First-principles data

rev-vdW-DF2 predicts that Sn8PdRu (#120) has a DOS near E_F (about ±0.4 eV) of 0.474 states/eV per atom.

HSE06@PBE gives rhombohedral potassium iodate (started as R3) a computed energy gap of 3.49 eV. As measured, KIO3 (P1) has an optical gap of 4.02 eV (single crystal, 298 K, optical absorption edge).

DFT (PBE) predicts that δ-tungsten mononitride (+1% biaxial strain in the (0001) plane) has an average band velocity magnitude at E_F of 6.948 10⁵ m/s, an E_strained − E_unstrained of 3.323 meV/atom and a direction-averaged in-plane stress σ_ip (positive for tension) of 6.024 GPa.

r2SCAN+D3(BJ) predicts that Al3InAs2P2 (#5) has a computed direct gap E_g,dir of 1.930 eV.

DFT (r2SCAN) predicts that SnZnAc2 (#225) (+1% biaxial strain in the (001) plane) has a DOS near E_F (about ±0.2 eV) of 0.794 states/eV per atom, an average band velocity magnitude at E_F of 3.980 10⁵ m/s, an E_strained − E_unstrained of 1.115 meV/atom and a direction-averaged in-plane stress σ_ip (positive for tension) of 0.533 GPa.

DFT (PBE) predicts that MnAgAsS3 (#9) (remark: not the ground state) has an average of the 4 shortest interatomic distances from the Mn site of 2.424 Å.

PBE+U predicts that Mn2K2CsF7 (#139) has a lattice parameter along the a axis of 4.320 Å and a lattice parameter c of 22.18 Å.

HSE03 predicts that NbLaLi4N4 (#10) has a computed energy gap of 1.60 eV.